{"formula": "β-Si3N4(0001) with NH2 and NH coverages of 6.0 and 6.0 nm⁻²", "case": "band of the Si-N stretch of NH2 bonded to Si (mixed with the bend of NH bonded to two Si; motion of the slab's own bonds; one mode per cell) at the reacting site after the step N-H* + SiMe2(NMe2)2 → N-SiMe2(NMe2)* + HNMe2, cell area 1.5 nm²", "xc": "rev-vdW-DF2", "remark": "the product may have lower forms", "mean internuclear distance r of the bonds taking part in the stretch [Å]": 1.729}
{"formula": "Sc-substituted polar orthorhombic Hf0.5Zr0.5O2 with Sc on 6.25% of cation sites and 1.56% of the O sites vacant to compensate it", "case": "(111) epitaxial film, biaxial strain of +3%, alloy modelled by one Hf15Zr15Sc2O63 SQS, spatially uniform switching via a tetragonal structure", "xc": "DFT-LDA", "remark": "not checked against measurements", "switching barrier Eb [meV per formula unit]": 20.8, "ΔE(reversed − initial), same dopant site occupancy [meV per formula unit]": 6.8, "spontaneous polarization Ps (half the switched charge along c) [μC/cm2]": 43.6}
{"formula": "porous organosilica glass (SiCOH) with Me/Si = 2/3 (simulation cell: Si27C18O45H54)", "case": "reaction Si-CH3 + HCl → Si-Cl + CH4 of one molecule with one Si-CH3 bond, one bond chosen as representative, 1.84 Å long, coordination 3 O + 1 C at the attacked Si and 3 H + 1 Si at the leaving C, angles to the bond at that C 111°, 111°, 112°", "xc": "PBE0-D3(BJ) on r²SCAN+rVV10 geometries", "remark": "the glass is a bond-switching model", "calculated Eg (Γ point, unreacted cell without the molecule) [eV]": 7.70, "calculated cell bandgap at the Γ point with the molecule adjacent, prior to reaction [eV]": 7.73, "calculated transition-state band gap at Γ [eV]": 6.38, "calculated Eg(Γ) of the product cell [eV]": 7.73}
{"formula": "CH3N(C)CH3 adsorbed on W(110)", "xc": "optB88-vdW//rev-vdW-DF2", "remark": "the same calculation in rev-vdW-DF2 missed its lab check", "formation energy referenced to gas-phase CH4, NH3 and H2 [eV]": 1.68}